{"compound": "Ti3AlC2 on InGaP2(001)", "method": "r2SCAN with HSE06 band edges", "remark": "this method failed its lab check", "electron barrier [eV]": 0.59, "hole barrier [eV]": 1.15}
{"compound": "Pt(001)/Zr-terminated SrZrO3(010) stack", "method": "r2SCAN+rVV10 with HSE06 band edges", "electron barrier [eV]": 2.46}
{"compound": "phosphorene monolayer on a NbS2 electrode", "method": "r2SCAN+rVV10 with HSE06 band edges", "remark": "this method failed a lab check: a barrier's change between two contacts, against spectra", "electron barrier [eV]": 1.367, "hole barrier [eV]": 0.15}
{"compound": "Sn on CdTe(001)", "method": "r2SCAN with HSE06 band edges", "remark": "this method failed a lab check: a barrier's change between two contacts on one III–V crystal; this method failed a lab check: a barrier's change between two nitrides or other such compounds on Si or Ge", "electron barrier [eV]": 0.37, "hole barrier [eV]": 0.87, "measured": "the interface of Sn with CdTe: conduction band offset 0.26 eV (CdTe's edge is the higher, (111) face, alpha-Sn on CdTe(111), photoemission), valence band offset 1.1 eV (in size, Sn is the alpha phase)"}
{"compound": "InAlAs2/amorphous Hf0.9Al0.1O1.95 interface", "method": "r2SCAN with hybrid band edges", "remark": "a learned potential made the glass; this method failed its lab check", "electron barrier [eV]": 1.857, "hole barrier [eV]": 2.849}
{"compound": "Au(111)/CeO2(110) stack", "method": "r2SCAN+rVV10 with HSE06 band edges", "electron barrier [eV]": 1.50}
{"compound": "PdCoO2(01-15) [R-3m] on a SnF4(001) [I4/mmm] substrate", "method": "r2SCAN+rVV10 with HSE06 band edges", "remark": "this method failed a lab check: a barrier's change between two metals on one substrate", "electron barrier [eV]": 0.20, "hole barrier [eV]": 5.34}
{"compound": "InP(110) covered by Os", "method": "r2SCAN with HSE06 band edges", "remark": "this method failed a lab check: a barrier's change between two contacts on one III–V crystal; this method failed a lab check: a barrier's change between two nitrides or other such compounds on Si or Ge", "electron barrier [eV]": -0.13, "hole barrier [eV]": 1.47}
{"compound": "AlN(000-1) covered by CuAl", "method": "r2SCAN with HSE06 band edges", "remark": "this method failed its lab check", "electron barrier [eV]": 2.34, "hole barrier [eV]": 3.27}
{"compound": "Cd2SeTe(001) covered by NbRh", "method": "r2SCAN with HSE06 band edges", "remark": "this method failed its lab check", "electron barrier [eV]": 0.48, "hole barrier [eV]": 0.61}
{"compound": "Fm-3m YSb(100) on I4/m CsAgO(110)", "method": "r2SCAN+rVV10 with HSE06 band edges", "remark": "this method failed a lab check: a barrier's change between two metals on one substrate", "electron barrier [eV]": 0.45, "hole barrier [eV]": 2.29}
{"compound": "Ni3Sn4(100) [C2/m] on a CaO2(001) [I4/mmm] substrate", "method": "r2SCAN+rVV10 with HSE06 band edges", "remark": "this method failed a lab check: a barrier's change between two metals on one substrate", "electron barrier [eV]": 3.29, "hole barrier [eV]": 1.82}
{"compound": "Fm-3m NdTe(100) on F-43m GaSb(110)", "method": "r2SCAN+rVV10 with HSE06 band edges", "remark": "this method failed a lab check: a barrier's change between two metals on one substrate; 4f levels left out", "electron barrier [eV]": 0.85, "hole barrier [eV]": -0.24}
{"compound": "BP(110) covered by TaAl3", "method": "r2SCAN with HSE06 band edges", "remark": "this method failed its lab check", "electron barrier [eV]": 1.29, "hole barrier [eV]": 0.66}
{"compound": "NbSi2 on BAs(001)", "method": "r2SCAN with HSE06 band edges", "remark": "this method failed a lab check: a barrier's change between two contacts on one III–V crystal; this method failed a lab check: a barrier's change between two nitrides or other such compounds on Si or Ge", "electron barrier [eV]": 1.40, "hole barrier [eV]": 0.36}
{"compound": "AuGa on Si(111)", "method": "r2SCAN with HSE06 band edges", "remark": "this method failed its lab check", "electron barrier [eV]": 0.75, "hole barrier [eV]": 0.37}